Computed values

With r2SCAN+rVV10, we obtain for benzotriazole adsorbed on W(110), with half a layer of O in threefold hollows (2×1) (molecular adsorption, coverage 0.88 nm⁻²) a shortest bond from adsorbate N to surface W of 2.09 Å, a largest N-N bond length change upon adsorption of 0.087 Å, a largest change in C-N bond length on adsorption of 0.020 Å and a largest C-C bond length change upon adsorption of -0.011 Å.